compound	space group	system	theory	remark	result
Cr4Rh4Ni5	I4/m	(110) surface, 13.0 Å film	r2SCAN	-	electronic density of states near the Fermi level (within about 0.2 eV) 1.016 states/eV per atom; spin polarization near the Fermi level 42.37 %; largest atomic spin magnetic moment 3.205 μB
tetragonal LaRu₂In₂B	P4/mmm	point defect P_B, substitution level 1/4	r2SCAN	-	energy of substitution -0.83 eV
monoclinic Ga₅AlN₅As	Cm	point defect P_N (site 3 of 5), substitution level 1/15	PBEsol	-	electronic density of states near the Fermi level (within about 0.4 eV) 0.047 states/eV per atom
monoclinic In₄Ga₂As₃Sb₃	Pm	neutral point defect Ga_As (site 2 of 3), pure-element reservoirs, 24-atom supercell	PBEsol	-	E_f 1.11 eV
monoclinic Ca₂Fe₂Ge₂N	C2/m	point defect C_N, substitution level 1/4	PBEsol+DMFT	-	maximum PM-phase persistent d-shell moment 0.253 μB; highest instantaneous on-site magnetic moment of the d electrons 1.814 μB
CaLa2O4	Fd-3m	N substituting for O, 1 in 32	r2SCAN	doubtful	largest atomic spin magnetic moment 0.791 μB
monoclinic Mg₂ZrTiN₄	P2/m	point defect Nb_Zr, substitution level 1/4	r2SCAN	-	energy of substitution 1.20 eV
FeSi2	P4/mmm	(001) surface, 15.3 Å film	LDA	doubtful: it includes the strain energy of another functional's geometry	specific surface energy 2.42 J/m²